crystal; symmetry; method; remark; magnetic moment [Bohr magnetons per atom]
V3Si4O10F2; C2/m, No. 12; r2SCAN+rVV10; -; 0.00
InTaO2; P21/c; r2SCAN; -; 0.00
PdGeAs2; Pna21; r2SCAN+rVV10; -; 0.00
Mg3SbN; P6_3/mmc, No. 194; r2SCAN; -; 0.03
Zn2MnVN4; I-42m, No. 121; r2SCAN; the magnetic order is undecided; 0.00
In2HfGeTe6; P2_1/m, No. 11; r2SCAN+rVV10; -; 0.00
alpha-PbF2; Pnma; r2SCAN; -; 0.00
Zr12Ti3MnRu8O4; R-3m, No. 166; r2SCAN; -; 0.00